| compound | space group | system | theory | remark | formation energy [eV per atom] | experimental value |
|---|---|---|---|---|---|---|
| C₁₀H₉ClN₂O | No. 2 | - | rVV10 | doubtful: the cell isn't fully relaxed | -0.17 | - |
| Cd₂CuC₁₀N₄O₈H₁₄Cl₄ | No. 2 | - | HSE | - | -0.63 | - |
| Zr₂PtS₂Se₄ | No. 156 | - | rev-vdW-DF2 | - | -1.10 | - |
| intermetallic Np₃Tl | No. 221 | - | GGA-PBEsol | - | 0.79 | - |
| iron silicide Fe₈Si | No. 139 | spins ferromagnetic | r²SCAN | doubtful: it relaxed to a cell whose proportions differ from the given one's by over 8% | -0.04 | - |
| HfV₄C₄P | No. 139 | - | LDA | doubtful: it includes the strain energy of another functional's geometry | -0.24 | - |
| HfZr2SiO8 | Pmmn | - | GGA-PBEsol | - | -3.20 | - |
| gold iodide AuI | No. 63 | - | PET-OMat-S+D3(BJ) (machine-learned potential) | - | -0.16 | AuI (P42/ncm): formation enthalpy 0 eV/atom (298 K) |
| Ca3OTe2 | P-3m1 | - | rSCAN | doubtful: it includes the strain energy of another functional's geometry | -2.01 | - |
| lead cadmium zinc selenide Pb₂CdZnSe₄ | No. 6 | - | GGA-PBEsol | - | -0.44 | - |
| Ti4WC4N | R-3m | - | LDA | doubtful: it includes the strain energy of another functional's geometry | -1.12 | - |
| rubidium potassium mercury antimonide Rb₂KHg₃Sb₂ | No. 166 | - | GGA-PBEsol | - | -0.15 | - |
| scandium cobalt gallium germanide Sc₂CoGaGe | No. 12 | - | GGA-PBEsol | - | -0.72 | - |
| Pb2MgSnTe4 | R3m | - | PET-OMAD-S (machine-learned potential) | - | -0.45 | - |
| intermetallic Sc₂In | No. 139 | - | MACE-MPA-0 (machine-learned potential) | - | -0.31 | - |
| tetragonal SrCuO₂ | - | - | GGA-PBEsol | - | -1.81 | - |
| niobium tungsten sulfide NbWS₄ | No. 160 | - | RPA@r2SCAN | - | -1.09 | - |
| bismuth niobium telluride BiNb₂Te₃ | No. 164 | - | GGA-PBEsol | doubtful: it includes the strain energy of another functional's geometry | 0.01 | - |
| Ti₂SiMoC₄ | No. 156 | - | HSE | doubtful: it includes the strain energy of another functional's geometry | 0.00 | - |
| KHgPS₄ | No. 82 | - | GGA-PBEsol | - | -0.50 | - |
| intermetallic ZrTiPt₂Pd₄ | No. 123 | - | GGA-PBEsol | - | -0.84 | - |
| CaS₂C₂O₆Br₆ | No. 148 | - | r2SCAN+D3(BJ) | doubtful: it includes the strain energy of another functional's geometry | -1.02 | - |
| intermetallic RuNi₃Al₄ | No. 123 | - | RPA@r2SCAN | - | -0.64 | - |
| lanthanum osmium selenide La₅OsSe₄ | No. 87 | - | rMS-RPBEl | doubtful: it includes the strain energy of another functional's geometry | -1.57 | - |